- NbTaC2 (Pmmn): AM05 density of states N(E) averaged over approximately EF ± 0.2 eV 0.326 states/eV per atom
- Fe2GdSi2 (I4/mmm): HSE06 (remark: doubtful) density of states N(E) averaged over approximately EF ± 0.2 eV 0.309 states/eV per atom, spin polarisation of the electronic states near the Fermi level 17.93 %, maximum local spin moment 7.219 μ_B